First-principles data

dication [Sc(C4H5O6)(H2O)6]²⁺ in water, dodecahedral, singlet, ligand bound by 1 alcohol OH and 1 carboxyl O, protonated at alcohol O, carboxyl O and coordinated alcohol O; ligand, in any protonation state: L-tartrate | B3LYP-D4/C-PCM with no outer waters | Sc–O_carboxyl bond distance 2.103 Å | Sc–ligand alcohol OH bond length 2.270 Å | r_min(Sc–O_water) 2.221 Å | maximum Sc–O(water) bond length 2.319 Å